* adsorbate-free Co(0001), surface Co atom (bonded to 9 Co, and to 2 C of the adsorbate; 0.1 Å above the adsorbate-free surface's top heavy atom; one of 2 alike) beside intact adsorbed PhSH, areal coverage of 1.19 per square nanometer: PBEsol ΔSCF on r2SCAN+rVV10 geometries (remark: its lab check passed, but had no case like this; its calibration, in a metal, may not carry over; at best metastable, as a reacted form is lower; about the mean of a spin-split line) Co 2p3/2 binding energy (referenced to the Fermi level, calibrated to one measured line) 778.23 eV